First-principles data

compound & space group & case & functional & remark & result \\
\hline
tetragonal TiPt$_6$Sn & P4/mmm & - & PET-OMat-S (machine-learned potential) & - & modulus of rigidity (Hill average) 74.94 GPa; Young's modulus (Voigt–Reuss–Hill average) 200.8 GPa; C11 293.8 GPa; C12 172.4 GPa; C13 165.9 GPa; C33 287.8 GPa \\
monoclinic Rb$_2$SnCl$_4$ & C2/m & - & PET-OMat-S (machine-learned potential) & doubtful: it relaxed to a cell whose proportions differ from the given one's by over 8% & modulus of rigidity (Hill average) 5.23 GPa; Young's modulus (Voigt–Reuss–Hill average) 13.43 GPa; Poisson's ratio ν$_H$ in the Hill approximation 0.283; v$_L$ (polycrystal) 2.407 km s⁻¹; polycrystalline transverse sound velocity 1.323 km s⁻¹; Debye temperature derived from elastic moduli 135.2 K \\
RuNiAl & P3m1 & - & PET-OMat-S (machine-learned potential) & - & modulus of rigidity (Hill average) 78.01 GPa; Young's modulus (Voigt–Reuss–Hill average) 203.5 GPa; C11 272.8 GPa; C12 130.1 GPa; C13 102.7 GPa; C33 345.7 GPa \\
cubic TiMnFe$_4$ & F$\bar{4}$3m & - & SevenNet-0 (machine-learned potential) & - & modulus of rigidity (Hill average) 54.62 GPa; Young's modulus (Voigt–Reuss–Hill average) 139.8 GPa; C11 161.1 GPa; C12 77.76 GPa; C44 65.45 GPa; Poisson's ratio ν$_H$ in the Hill approximation 0.279 \\
rhombohedral CsCrTe$_2$ & R3m & - & MACE-MPA-0 (machine-learned potential) & - & modulus of rigidity (Hill average) 19.29 GPa; Young's modulus (Voigt–Reuss–Hill average) 47.97 GPa; C11 55.28 GPa; C12 18.27 GPa; C13 16.74 GPa; C33 66.98 GPa \\
orthorhombic CoPd$_4$In & Cmmm & lattice parameters set to AuPd$_4$In values & PET-OMat-S (machine-learned potential) & - & modulus of rigidity (Hill average) 32.41 GPa; Young's modulus (Voigt–Reuss–Hill average) 87.68 GPa; Poisson's ratio ν$_H$ in the Hill approximation 0.353; v$_L$ (polycrystal) 3.764 km s⁻¹; polycrystalline transverse sound velocity 1.796 km s⁻¹; Debye temperature derived from elastic moduli 236.2 K \\
Fe7Co5PdNi & P4mm & - & PET-OMat-S (machine-learned potential) & - & modulus of rigidity (Hill average) 54.88 GPa; Young's modulus (Voigt–Reuss–Hill average) 148.6 GPa; C11 201.3 GPa; C12 139.8 GPa; C13 161.0 GPa; C33 196.4 GPa \\
Au4In3Sn3 & P3m1 & - & PET-OMat-S (machine-learned potential) & - & modulus of rigidity (Hill average) 17.81 GPa; Young's modulus (Voigt–Reuss–Hill average) 48.66 GPa; C11 76.05 GPa; C12 49.04 GPa; C13 47.36 GPa; C33 113.7 GPa \\
rhombohedral RbCuF$_6$ & R$\bar{3}$ & - & DFT-PBEsol & - & modulus of rigidity (Hill average) 3.64 GPa; Young's modulus (Voigt–Reuss–Hill average) 10.19 GPa; C11 26.31 GPa; C12 13.31 GPa; C13 8.15 GPa \\
monoclinic La$_3$Al$_4$Ge$_2$ & C2/m & - & MACE-MPA-0 (machine-learned potential) & - & modulus of rigidity (Hill average) 45.60 GPa; Young's modulus (Voigt–Reuss–Hill average) 111.7 GPa; Poisson's ratio ν$_H$ in the Hill approximation 0.224; v$_L$ (polycrystal) 5.017 km s⁻¹; polycrystalline transverse sound velocity 2.991 km s⁻¹; Debye temperature derived from elastic moduli 340.6 K \\
O1-nickel dioxide & P$\bar{3}$m1 & - & r2SCAN+D3(BJ) & - & modulus of rigidity (Hill average) 51.43 GPa; Young's modulus (Voigt–Reuss–Hill average) 127.7 GPa; C11 387.6 GPa; C12 91.08 GPa; C13 21.05 GPa \\
Li3Cu7 & C2/m & - & PET-MAD-S 1.6 (machine-learned potential) & - & modulus of rigidity (Hill average) 36.43 GPa; Young's modulus (Voigt–Reuss–Hill average) 96.41 GPa; Poisson's ratio ν$_H$ in the Hill approximation 0.323; v$_L$ (polycrystal) 4.588 km s⁻¹; polycrystalline transverse sound velocity 2.345 km s⁻¹; Debye temperature derived from elastic moduli 344.8 K \\
monoclinic Mn$_5$Ge$_2$ & C2/c & - & PET-OMat-S (machine-learned potential) & - & modulus of rigidity (Hill average) 48.55 GPa; Young's modulus (Voigt–Reuss–Hill average) 127.1 GPa; frequency of the highest optical mode at Γ in the computed cell 274.4 1/cm; Poisson's ratio ν$_H$ in the Hill approximation 0.309; v$_L$ (polycrystal) 4.729 km s⁻¹; polycrystalline transverse sound velocity 2.487 km s⁻¹ \\
tetragonal V$_5$RhCd$_2$ & P$\bar{4}$m2 & - & MACE-MPA-0 (machine-learned potential) & - & modulus of rigidity (Hill average) 26.94 GPa; Young's modulus (Voigt–Reuss–Hill average) 75.97 GPa; C11 232.1 GPa; C12 79.45 GPa; C13 105.5 GPa; C33 222.4 GPa \\
hexagonal MoCoGaC & P6$_3$mc & - & DFT-HSE06 & - & modulus of rigidity (Hill average) 105.2 GPa; Young's modulus (Voigt–Reuss–Hill average) 271.4 GPa; relative energy vs. the P$\bar{3}$m1 polymorph -7.43 meV/atom; Poisson's ratio ν$_H$ in the Hill approximation 0.289; v$_L$ (polycrystal) 6.476 km s⁻¹; polycrystalline transverse sound velocity 3.527 km s⁻¹ \\
orthorhombic Mo$_3$Nb & Cmcm & - & PET-OMat-S (machine-learned potential) & - & modulus of rigidity (Hill average) 91.07 GPa; Young's modulus (Voigt–Reuss–Hill average) 241.5 GPa; Poisson's ratio ν$_H$ in the Hill approximation 0.326; v$_L$ (polycrystal) 6.036 km s⁻¹; polycrystalline transverse sound velocity 3.069 km s⁻¹; Debye temperature derived from elastic moduli 403.5 K \\
tetragonal CaCoRuGe$_2$ & I$\bar{4}$m2 & - & MACE-MPA-0 (machine-learned potential) & - & modulus of rigidity (Hill average) 47.48 GPa; Young's modulus (Voigt–Reuss–Hill average) 121.8 GPa; C11 149.3 GPa; C12 59.44 GPa; C13 71.64 GPa; C33 137.0 GPa \\
tetragonal NaHg$_2$GaO$_4$ & I$\bar{4}$2m & - & MACE-MPA-0 (machine-learned potential) & - & modulus of rigidity (Hill average) 18.21 GPa; Young's modulus (Voigt–Reuss–Hill average) 50.21 GPa; C11 88.76 GPa; C12 59.01 GPa; C13 63.96 GPa; C33 73.61 GPa \\
monoclinic CaP$_4$ & P2$_1$/c & - & DFT-PBEsol & - & modulus of rigidity (Hill average) 22.18 GPa; Young's modulus (Voigt–Reuss–Hill average) 58.14 GPa; Poisson's ratio ν$_H$ in the Hill approximation 0.311; v$_L$ (polycrystal) 5.789 km s⁻¹; polycrystalline transverse sound velocity 3.034 km s⁻¹ \\
rhombohedral CdHg$_3$Zn$_3$Se$_7$ & R3m & - & Stillinger-Weber (force field) & - & modulus of rigidity (Hill average) 23.95 GPa; Young's modulus (Voigt–Reuss–Hill average) 63.21 GPa; C11 100.9 GPa; C12 44.87 GPa; C13 37.44 GPa; C33 87.42 GPa \\
Y4SnAsS2 & P2/m & - & PET-OMAD-S (machine-learned potential) & - & modulus of rigidity (Hill average) 39.82 GPa; Young's modulus (Voigt–Reuss–Hill average) 101.8 GPa; Poisson's ratio ν$_H$ in the Hill approximation 0.278; v$_L$ (polycrystal) 4.867 km s⁻¹; polycrystalline transverse sound velocity 2.699 km s⁻¹; Debye temperature derived from elastic moduli 313.4 K \\
tetragonal Fe$_6$ZnGe & P4/mmm & - & MACE-MPA-0 (machine-learned potential) & - & modulus of rigidity (Hill average) 55.80 GPa; Young's modulus (Voigt–Reuss–Hill average) 150.3 GPa; C11 192.5 GPa; C12 142.7 GPa; C13 153.0 GPa; C33 192.9 GPa \\
orthorhombic C$_3$H$_5$As$_3$O$_8$ & Cmc2$_1$ & - & SevenNet-l3i5+D3(BJ) (machine-learned potential) & doubtful: the cell is unstable against strain in DFT & modulus of rigidity (Hill average) 14.22 GPa; Young's modulus (Voigt–Reuss–Hill average) 36.96 GPa; Poisson's ratio ν$_H$ in the Hill approximation 0.300 \\
cubic PbHfSe$_3$ & Pm$\bar{3}$m & - & SevenNet-0 (machine-learned potential) & - & modulus of rigidity (Hill average) 17.21 GPa; Young's modulus (Voigt–Reuss–Hill average) 47.99 GPa; C11 121.4 GPa; C12 52.32 GPa; C44 10.37 GPa; Poisson's ratio ν$_H$ in the Hill approximation 0.394 \\
Mg2HgZnS4 & R3m & - & MACE-MPA-0 (machine-learned potential) & - & modulus of rigidity (Hill average) 20.34 GPa; Young's modulus (Voigt–Reuss–Hill average) 54.40 GPa; C11 88.32 GPa; C12 42.10 GPa; C13 35.87 GPa; C33 97.16 GPa \\
rhombohedral CaIn$_2$GeO$_6$ & R$\bar{3}$ & - & DFT-r2SCAN & - & modulus of rigidity (Hill average) 63.47 GPa; Young's modulus (Voigt–Reuss–Hill average) 158.9 GPa; C11 287.6 GPa; C12 108.8 GPa; C13 41.57 GPa \\
triclinic CdSnAsP & P1 & - & PET-OMat-S (machine-learned potential) & - & modulus of rigidity (Hill average) 24.85 GPa; Young's modulus (Voigt–Reuss–Hill average) 63.67 GPa; frequency of the highest optical mode at Γ in the computed cell 300.1 1/cm; E − E(I212121 ordering) 2.967 meV/atom; Poisson's ratio ν$_H$ in the Hill approximation 0.281; v$_L$ (polycrystal) 4.029 km s⁻¹ \\
orthorhombic RhSbS & Pmn2$_1$ & - & DFT-r2SCAN & - & modulus of rigidity (Hill average) 70.07 GPa; Young's modulus (Voigt–Reuss–Hill average) 177.6 GPa; Poisson's ratio ν$_H$ in the Hill approximation 0.267; v$_L$ (polycrystal) 5.465 km s⁻¹; polycrystalline transverse sound velocity 3.081 km s⁻¹; Debye temperature derived from elastic moduli 380.7 K \\
Rh2Sn3Pb & Fmm2 & - & PET-OMat-S (machine-learned potential) & - & modulus of rigidity (Hill average) 39.88 GPa; Young's modulus (Voigt–Reuss–Hill average) 105.4 GPa; Poisson's ratio ν$_H$ in the Hill approximation 0.322; v$_L$ (polycrystal) 3.857 km s⁻¹; polycrystalline transverse sound velocity 1.978 km s⁻¹; Debye temperature derived from elastic moduli 239.5 K \\
tetragonal Fe$_2$InSi & P4/mmm & - & MACE-MPA-0 (machine-learned potential) & - & modulus of rigidity (Hill average) 50.66 GPa; Young's modulus (Voigt–Reuss–Hill average) 129.7 GPa; C11 156.0 GPa; C12 59.62 GPa; C13 78.78 GPa; C33 138.0 GPa \\
monoclinic Cd$_5$HgS$_5$Se & Cm & - & Stillinger-Weber (force field) & - & modulus of rigidity (Hill average) 36.56 GPa; Young's modulus (Voigt–Reuss–Hill average) 91.30 GPa; Poisson's ratio ν$_H$ in the Hill approximation 0.249; v$_L$ (polycrystal) 4.470 km s⁻¹; polycrystalline transverse sound velocity 2.586 km s⁻¹; Debye temperature derived from elastic moduli 290.9 K \\
orthorhombic ordered CdSn$_{0.5}$Ge$_{0.5}$Bi$_2$ & Ama2 & - & MACE-MPA-0 (machine-learned potential) & - & modulus of rigidity (Hill average) 4.76 GPa; Young's modulus (Voigt–Reuss–Hill average) 13.58 GPa; Poisson's ratio ν$_H$ in the Hill approximation 0.428; v$_L$ (polycrystal) 2.340 km s⁻¹; polycrystalline transverse sound velocity 0.831 km s⁻¹; Debye temperature derived from elastic moduli 83.81 K \\